First-principles data

Crystal, Symmetry, Case, Functional, Remark, Result
La1 O1 Sb1, P21/m, -, HSE06 with spin-orbit coupling, -, band gap by HSE06 with spin-orbit coupling 0.22 eV
Hf2 N3 Ti2, C2/m, (31-1) face, the study of adsorption in BEEF-vdW (on RPBE's structures), -, spread of the adsorption energy of H over BEEF-vdW's ensemble 0.13 eV
Bi9 Li1 O26 Si6, P3, (0001) face, DFT (r2SCAN), -, surface energy 0.69 J/m2
LaAg5Cd7, Imm2, -, r²SCAN+rVV10, -, formation energy -0.17 eV/atom
Au2 Ga2 In1, P63/mmc, (0001) face, DFT (r2SCAN), -, work function 4.11 eV
Ca1 O1 Y2, R-3m, -, DFT (r2SCAN), -, volume 24.7 Å³/atom
Ag1 Sn1 Y1, P63mc, -, r²SCAN+rVV10, -, formation energy -0.69 eV/atom
SrCa2Pt, Cmcm, (010) surface, DFT (r2SCAN), -, adsorption energy of H by r2SCAN -0.66 eV; adsorption energy of CO by r2SCAN -1.491 eV; adsorption energy of H less that of CO by r2SCAN 0.83 eV
Al1 Co3 Fe2, P-3m1, -, DFT (r2SCAN), -, magnetic moment 1.67 μB/atom
Pt15 Ru1 Si8, F-43m, -, DFT (PBEsol), -, magnetic moment 0.00 μB/atom
Mg8 N6 Zn1, P63/mcm, -, hybrid DFT (HSE06), -, volume 12.4 Å³/atom
Ba3AlSb3, Cmce, neutral Al vacancy, r²SCAN+rVV10, -, change of the net moment by a vacancy 0.00 μB
zirconium digermanide (ZrGe2), Cmcm, (130) face, DFT (PBEsol), -, surface energy 1.47 J/m2
Lu2Ir3B6, Cmmm, (041) surface, DFT (r2SCAN), -, work function 3.79 eV
Ag1 Cd8 Sb15, C2, (130) face, r²SCAN+rVV10, perhaps lowered by a distortion, surface energy 0.51 J/m2
P4 Se1 Y5, Immm, (010) face, DFT (r2SCAN), "on (010), N next to Y, H to P and Y", barrier to splitting adsorbed NH3 in r2SCAN 1.36 eV; barrier to splitting gaseous NH3 in r2SCAN 0.36 eV; energy of NH3's fragments side by side in r2SCAN 0.36 eV; transition-state energy for splitting NH3 in r2SCAN 0.358 eV